Computed values

1. reaction Ir(Me-amd)(CO)* → Ir(CO)* + Me-amd* on Si-terminated IrSi(011) (axes b < a < c), Me-amd: N,N'-dimethylacetamidinate: optB88-vdW//rev-vdW-DF2 (remark: this method puts whole depositions too far uphill) ΔE$_{rxn}$ (species adsorbed separately) -0.09 eV
2. dissociation of adsorbed CH$_2$NH to adsorbed CHNH and H on Sc/Si-terminated ScSi(010) (unit cell with c < a < b): r2SCAN+rVV10//rev-vdW-DF2 (remark: not checked against measurements) ΔE$_{rxn}$ (species adsorbed separately) -0.02 eV
3. surface decomposition of WF$_3$* to WF$_2$* + F* on the Si termination of tetragonal-phase WSi$_2$(112): r2SCAN+rVV10//rev-vdW-DF2 (remark: this method puts whole depositions too far uphill) ΔE$_{rxn}$ (species adsorbed separately) -1.37 eV
4. reaction Co(NO)* → Co* + NO* on Si-terminated CoSi2(111) precovered with 2.7 Co per nm², 1.12 nm² surface supercell: optB88-vdW//rev-vdW-DF2 (remark: this method puts whole depositions too far uphill; the program warned about an electronic state) ΔE$_{rxn}$ (species adsorbed separately) -0.09 eV
5. the reaction Ta((CH3)3CN)(N(CH3)2)2* → Ta((CH3)3CN)(N(CH3)2)* + N(CH3)2* on Al-terminated Al3Ta(110): rev-vdW-DF2 (remark: this method puts whole depositions too far uphill) ΔE$_{rxn}$ (species adsorbed separately) -0.33 eV
6. methylated a-SiO$_2$ (SiOCH model) with 2.8 Si-CH$_3$ and 1.4 OH per nm², reaction O-H* + AlHMe2 → O-AlMe2* + H2 (AlHMe2 = hydridodimethylaluminium), 1.45 nm² surface unit cell: HSE06-D3(BJ)//r2SCAN+rVV10 (remark: not checked against measurements; one patch of a glass that a learned potential made; the slab may have a lower form) energy change of reaction from isolated reactants to adsorbed products -1.98 eV, net reaction energy with reactants and products at infinite separation -1.87 eV, desorption energy E$_{des}$ of the gas-phase product 0.11 eV
7. loss of one Cl atom from adsorbed AlHCl$_2$ to the Al/Co-terminated CoAl(110) surface, leaving AlHCl* and Cl*: optB88-vdW//rev-vdW-DF2 (remark: this method puts whole depositions too far uphill) ΔE$_{rxn}$ (species adsorbed separately) -0.21 eV
8. β-Si$_3$N$_4$(0001) surface terminated with 6.0 OH nm⁻² and 6.0 NH nm⁻², reaction O-H* + HfCpCl3 → O-Hf(C5H5)Cl2* + HCl (HfCpCl3 = trichloro(cyclopentadienyl)hafnium), 1.50 nm² surface unit cell: HSE06-D3(BJ)//r2SCAN+rVV10 (remark: not checked against measurements; the gaseous product is hardly bound there; the slab has a lower form) energy change of reaction from isolated reactants to adsorbed products -0.22 eV
9. surface reaction MoNI$_3$(ads) + H(ads) → MoNI$_2$(ads) + HI(ads) on Mo/N-terminated β-Mo$_2$N(001): r2SCAN+rVV10//rev-vdW-DF2 (remark: this method puts whole depositions too far uphill; the program warned about an electronic state) ΔE$_{rxn}$ (species adsorbed separately) 2.03 eV
10. AlHCl(ads) → AlH(ads) + Cl(ads) on the Co(0001) surface: RPBE//rev-vdW-DF2 (remark: this method puts whole depositions too far uphill) ΔE$_{rxn}$ (species adsorbed separately) -0.16 eV
11. reaction Mo(C6H6)* → Mo(cyclo[CCHCHCHCHCH])* + H* on Si-terminated tetragonal MoSi2(112) precovered with 9.7 Si per nm², 1.24 nm² surface supercell: RPBE//rev-vdW-DF2 (remark: this method puts whole depositions too far uphill; the surface itself rearranges; the layer rearranges into a lower form than its reference; the layer has a lower arrangement that the search missed) ΔE$_{rxn}$ (species adsorbed separately) 0.12 eV
12. H/Si(110) at a coverage of one H on every top-layer Si atom, etch step H(g) → H (on the site's own Si), with the surface's Si-Si (the named bond) parted (the first reaction of H• near the Si-Si back bond of (*Si)(*SiH)SiH2; once the site has reacted with 1 H2), 1.25 nm² supercell: RPBE//r2SCAN+rVV10 (remark: not checked against measurements) reaction energy ΔE$_r$ (product relative to isolated reactants) -1.58 eV
13. amorphous HfO2 with 6.7 OH per nm², reaction O-H* + Hf(NMe2)4 → O-Hf(NMe2)3* + HNMe2 (Hf(NMe2)4 = tetrakis(dimethylamido)hafnium) at a full inhibitor layer of methanesulfonic acid (bound by MeSO3H + OH* → CH3SO3* + H2O; 4.2 per nm²), less one molecule per cell,, 1.19 nm² cell: ωB97M-V//r2SCAN+rVV10 (remark: not checked against measurements; one patch of a glass that a learned potential made; the reference layer relaxed to a lower form) energy change of reaction from isolated reactants to adsorbed products -0.98 eV
14. bare Cu(111), reaction [C2H5O]* + Hf(NEtMe)4 → NEtMe* + [C2H5O]Hf(NEtMe)3 (Hf(NEtMe)4 = tetrakis(ethylmethylamido)hafnium) at a full inhibitor layer of ethanol (bound by EtOH → C2H5O* + ½ H2; 4.7 per nm²), 1.48 nm² cell: optB88-vdW//r2SCAN+rVV10 (remark: not checked against measurements; a surface atom is drawn up, over an unknown barrier) energy change of reaction from isolated reactants to adsorbed products -0.25 eV, net reaction energy with reactants and products at infinite separation 0.64 eV
15. H-covered Ge(001)-2×1, strained by −1.5% in its plane, reaction H* + H* → H2(g) (recombinative desorption; both atoms leave one Ge atom) with both atoms from the first of two neighbouring top atoms that aren't dimerised (GeH-H and GeH-H), surface cell area 2.48 nm²: RPBE//r2SCAN+rVV10 (remark: not checked against measurements) reaction energy with products at infinite separation 0.40 eV, reaction energy to the adsorbed products, before desorption 0.81 eV
16. the reaction Ti(NH3)F3* → Ti(NH2)(HF)F2* on N/Ti-terminated TiN(100): r2SCAN+rVV10//rev-vdW-DF2 (remark: this method puts whole depositions too far uphill) ΔE$_{rxn}$ (species adsorbed separately) 1.44 eV
17. the reaction SiO* → O* + Si* on Ir(111): r2SCAN+rVV10//rev-vdW-DF2 (remark: not checked against measurements) ΔE$_{rxn}$ (species adsorbed separately) 0.46 eV
18. reaction C2H2* → 2 CH* on Al-terminated γ-TiAl(110): RPBE//rev-vdW-DF2 (remark: not checked against measurements) ΔE$_{rxn}$ (species adsorbed separately) -0.39 eV
19. the reaction SiH2I* → SiH2* + I* on Si-terminated Mo3Si(110): rev-vdW-DF2 (remark: not checked against measurements) ΔE$_{rxn}$ (species adsorbed separately) -0.42 eV
20. surface reaction WOCl$_4$(ads) + AlH$_3$(ads) → AlH$_3$Cl(ads) + WOCl$_3$(ads) on W(110): RPBE//rev-vdW-DF2 (remark: this method puts whole depositions too far uphill) ΔE$_{rxn}$ (species adsorbed separately) -1.66 eV
21. clean α-Al$_2$O$_3$(0001), etch step *OH + *OH → *O + H2O(g) (H2O forming from OH and a neighbouring OH; once the site has reacted with 2 HCl), surface unit cell of 1.37 nm²: r2SCAN+rVV10 (remark: not checked against measurements; other bonds change too; the initial surface may have a lower form) energy change of the step to separated products, at the best site found 2.81 eV
22. loss of one H atom from adsorbed SiHI to the Ni/Si-terminated NiSi(111) surface, leaving SiI* and H*: RPBE//rev-vdW-DF2 (remark: not checked against measurements) ΔE$_{rxn}$ (species adsorbed separately) -0.85 eV
23. the reaction cyclo[CCHCHCHCHCH]* → CHCHCHCCHCH* on Ru(10-11): optB88-vdW//rev-vdW-DF2 (remark: not checked against measurements) ΔE$_{rxn}$ (species adsorbed separately) 0.08 eV
24. pristine Mo(110), reaction MoOCl4 → MoOCl3* + Cl* at a full inhibitor layer of butanal (bound by butanal → C4H7O* + ½ H2; 5.9 per nm²), less one molecule per cell,, 1.54 nm² surface unit cell: r2SCAN+rVV10 (remark: not checked against measurements; a product has no bond to the surface, and might desorb) energy change of reaction from isolated reactants to adsorbed products -2.05 eV
25. acetylacetonate transfer from adsorbed Al(acac) to the Rh(211) surface to leave a bare Al adatom, acac: acetylacetonate: RPBE//rev-vdW-DF2 (remark: this method puts whole depositions too far uphill) ΔE$_{rxn}$ (species adsorbed separately) 0.76 eV
26. the reaction AlH(CH3)F* → AlH(CH3)* + F* on Al-terminated RuAl(100): rev-vdW-DF2 (remark: this method puts whole depositions too far uphill) ΔE$_{rxn}$ (species adsorbed separately) 0.79 eV
27. amorphous Hf2Si2O5N2, reaction Hf-N + HF → Hf-F + H-N of one molecule with one Hf-N bond, at one 2 Å bond picked as typical, with the attacked Hf bonded to 5 O and 1 N, and the leaving N to 2 Si and 1 Hf at angles of 100° and 139° to the bond: PBE0-D3(BJ) on r2SCAN+rVV10 geometries (remark: the same calculation in r2SCAN+rVV10 missed its lab check on reaction energies; a learned potential made the glass; other bonds change too; the search is unsure in glasses with a metal; the molecule splits at another bond first; the attacked bond doesn't fully break) reaction energy ΔE referenced to the isolated molecule and the bare glass, negative if favorable -0.55 eV
28. amorphous InGaZnO4 with 6.9 OH per nm², reaction MoO2Cl2 → MoO2Cl* + Cl* at a full inhibitor layer of butanethiol (bound by BuSH + OH* → C4H9S* + H2O; 5.2 per nm²), less one molecule per cell,, 1.16 nm² cell: optB88-vdW//r2SCAN+rVV10 (remark: not checked against measurements; one patch of a glass that a learned potential made; the slab has a lower form) energy change of reaction from isolated reactants to adsorbed products -1.03 eV
29. the reaction CpH* → (Cp)* + H* on Al-terminated θ-CuAl2(001): r2SCAN+rVV10//rev-vdW-DF2 (remark: not checked against measurements) ΔE$_{rxn}$ (species adsorbed separately) 0.64 eV
30. H-covered Si(001)-2×1, reaction SnCl4(g) + H* → SnCl3* + HCl(g) (exchange with a surface group; the two bonds swap partners) at a surface Ge atom next to Ge, 2.36 nm² cell: rev-vdW-DF2//r2SCAN+rVV10 (remark: not checked against measurements; other bonds change too) net reaction energy including product desorption, from separated reactants to separated products -0.61 eV, energy of reaction from isolated reactants to adsorbed products, before any product desorbs -0.87 eV, desorption energy E$_{des}$ (gaseous product) 0.25 eV
31. loss of one Cl atom from adsorbed ScCl$_2$ to the Al/Sc-terminated Al$_3$Sc(111) surface, leaving ScCl* and Cl*: rev-vdW-DF2 (remark: this method puts whole depositions too far uphill) ΔE$_{rxn}$ (species adsorbed separately) 0.86 eV
32. fluorinated monoclinic ZrO2(-111), with 18.0 F per nm², ligand transfer F* + HCl → Cl* + HF, which hands Cl to a top Zr atom (originally bonded to 5 F and 3 O), 1.33 nm² cell: r2SCAN+rVV10 (remark: not checked against measurements; the ligand ends on another atom; the starting site has a lower form; the surface is metastable, as it has a lower form) reaction energy ΔE = E(separated products) − E(separated reactants) 0.39 eV